[DFT-r2SCAN] Au3Cu4SrO12 [Im-3, No. 204] (remark: metallic, and in good metals electrons carry most of the heat): B/G ratio = 2.17, longitudinal speed of sound = 5.76 km/s, transverse elastic wave velocity v_t = 3.08 km/s, average sound velocity = 3.44 km/s, θ_D = 467 K, minimal lattice thermal conductivity (k_min) = 1.4 W m⁻¹ K⁻¹
[DFT-r2SCAN] PtPdZr4 [Cmmm, No. 65] (remark: metallic, and in good metals electrons carry most of the heat): B/G ratio = 2.53, longitudinal speed of sound = 4.78 km/s, transverse elastic wave velocity v_t = 2.43 km/s, average sound velocity = 2.73 km/s, θ_D = 299 K, minimal lattice thermal conductivity (k_min) = 0.73 W m⁻¹ K⁻¹
[DFT-r2SCAN] Ba5Ag [C2/m] (remark: metallic, and in good metals electrons carry most of the heat): B/G ratio = 1.58, longitudinal speed of sound = 2.22 km/s, transverse elastic wave velocity v_t = 1.30 km/s, average sound velocity = 1.44 km/s, θ_D = 113 K, minimal lattice thermal conductivity (k_min) = 0.18 W m⁻¹ K⁻¹
[DFT-r2SCAN] Cu3Mg2Y [P6_3/mmc, No. 194] (remark: metallic, and in good metals electrons carry most of the heat): B/G ratio = 2.10, longitudinal speed of sound = 4.78 km/s, transverse elastic wave velocity v_t = 2.58 km/s, average sound velocity = 2.88 km/s, θ_D = 330 K, minimal lattice thermal conductivity (k_min) = 0.82 W m⁻¹ K⁻¹
[DFT-r2SCAN] AgPd2Mg [P4/mmm, No. 123] (remark: metallic, and in good metals electrons carry most of the heat): B/G ratio = 2.93, longitudinal speed of sound = 4.48 km/s, transverse elastic wave velocity v_t = 2.17 km/s, average sound velocity = 2.44 km/s, θ_D = 289 K, minimal lattice thermal conductivity (k_min) = 0.78 W m⁻¹ K⁻¹
[DFT-r2SCAN] ordered YGa0.75Al0.25 [Pmm2, No. 25] (remark: metallic, and in good metals electrons carry most of the heat): B/G ratio = 1.51, longitudinal speed of sound = 5.11 km/s, transverse elastic wave velocity v_t = 3.03 km/s, average sound velocity = 3.36 km/s, θ_D = 345 K, minimal lattice thermal conductivity (k_min) = 0.74 W m⁻¹ K⁻¹
[DFT-r2SCAN] Al2Ir2CoFeHf2 [P-4m2, No. 115] (remark: metallic, and in good metals electrons carry most of the heat): B/G ratio = 1.85, longitudinal speed of sound = 5.25 km/s, transverse elastic wave velocity v_t = 2.94 km/s, average sound velocity = 3.27 km/s, θ_D = 398 K, minimal lattice thermal conductivity (k_min) = 1.0 W m⁻¹ K⁻¹
[DFT-r2SCAN] InPd2Sb [P-6m2, No. 187] (remark: metallic, and in good metals electrons carry most of the heat): B/G ratio = 3.78, longitudinal speed of sound = 4.10 km/s, transverse elastic wave velocity v_t = 1.81 km/s, average sound velocity = 2.05 km/s, θ_D = 224 K, minimal lattice thermal conductivity (k_min) = 0.58 W m⁻¹ K⁻¹
[DFT-r2SCAN] α-CuN2O6: B/G ratio = 1.50, longitudinal speed of sound = 3.47 km/s, transverse elastic wave velocity v_t = 2.06 km/s, average sound velocity = 2.28 km/s, θ_D = 288 K, minimal lattice thermal conductivity (k_min) = 0.76 W m⁻¹ K⁻¹
[DFT-r2SCAN] Ga2Pd6P [P-62m, No. 189] (remark: metallic, and in good metals electrons carry most of the heat): B/G ratio = 3.65, longitudinal speed of sound = 4.80 km/s, transverse elastic wave velocity v_t = 2.15 km/s, average sound velocity = 2.43 km/s, θ_D = 296 K, minimal lattice thermal conductivity (k_min) = 0.85 W m⁻¹ K⁻¹
[DFT-r2SCAN] Ir4ZrY2Ge3 [P-4m2, No. 115] (remark: metallic, and in good metals electrons carry most of the heat): B/G ratio = 3.32, longitudinal speed of sound = 4.56 km/s, transverse elastic wave velocity v_t = 2.11 km/s, average sound velocity = 2.38 km/s, θ_D = 268 K, minimal lattice thermal conductivity (k_min) = 0.70 W m⁻¹ K⁻¹
[DFT-r2SCAN] CaNbO4 [P-1]: B/G ratio = 2.53, longitudinal speed of sound = 6.21 km/s, transverse elastic wave velocity v_t = 3.16 km/s, average sound velocity = 3.54 km/s, θ_D = 436 K, minimal lattice thermal conductivity (k_min) = 1.2 W m⁻¹ K⁻¹